DFT results

According to PBEsol, with HSE06's band energies, CaBiSbO6 (space group P312, No. 149) (carriers: electrons) has a relative contribution of acoustic phonons to the resistivity for conduction electrons, to the nearest 5 per cent of 0.00 % and an electron density-of-states effective mass (HSE06) of 0.45 m₀.

At the PBEsol, with HSE06's band energies level, RbTlO2 (space group R-3m, No. 166) (carriers: electrons) shows a relative contribution of acoustic phonons to the resistivity for conduction electrons, to the nearest 5 per cent of 0.00 % and an electron density-of-states effective mass (HSE06) of 0.30 m₀.

At the PBEsol, with HSE06's band energies level, AgCdZnAlTe4 (space group I-4, No. 82) (carriers: electrons) shows a relative contribution of acoustic phonons to the resistivity for conduction electrons, to the nearest 5 per cent of 0.00 % and an electron density-of-states effective mass (HSE06) of 0.13 m₀.

According to PBEsol, with HSE06's band energies, 2H-tungsten(IV) selenide has a relative contribution of acoustic phonons to the resistivity for conduction electrons, to the nearest 5 per cent of 25 %, an electron transport lifetime τtr of 58 fs, an electron mobility μe along the most favorable axis, from full electron–phonon matrix elements of 210 cm² V⁻¹ s⁻¹, a magnitude of the Seebeck coefficient at an electron concentration of 10¹⁸ cm⁻³ in that model of 490 μV/K, an electron density-of-states effective mass (HSE06) of 1.64 m₀ and a basal-plane electron mobility (tetragonal, trigonal or hexagonal crystal) of 200 cm² V⁻¹ s⁻¹.

At the PBEsol, with HSE06's band energies level, HgBeSe2 (space group I-42d, No. 122) (carriers: electrons) shows a relative contribution of acoustic phonons to the resistivity for conduction electrons, to the nearest 5 per cent of 0.00 % and an electron density-of-states effective mass (HSE06) of 0.16 m₀.

At the PBEsol, with HSE06's band energies level, 2H-moly disulfide (space group P6_3/mmc, No. 194) (carriers: electrons) shows a relative contribution of acoustic phonons to the resistivity for conduction electrons, to the nearest 5 per cent of 20 % and an electron density-of-states effective mass (HSE06) of 2.97 m₀.

At the PBEsol, with HSE06's band energies level, chalcopyrite copper aluminium disulphide (carriers: electrons) shows a relative contribution of acoustic phonons to the resistivity for conduction electrons, to the nearest 5 per cent of 5 % and an electron density-of-states effective mass (HSE06) of 0.26 m₀.

At the PBEsol, with HSE06's band energies level, AlSi7C7N (space group R3m) (carriers: electrons) shows a relative contribution of acoustic phonons to the resistivity for conduction electrons, to the nearest 5 per cent of 10 % and an electron density-of-states effective mass (HSE06) of 0.30 m₀.